Calculated properties

Within DFT-r2SCAN, Ta at the Σ9 symmetric tilt grain boundary with [1-10] tilt axis and (221) habit plane in fcc Cu (one solute atom per 0.77 nm²) (remark: not checked against measurements) is found to have a ΔE_seg,FS from substitutional bulk Cu, minimum-energy site on either fracture surface, negative if bound of -0.33 eV.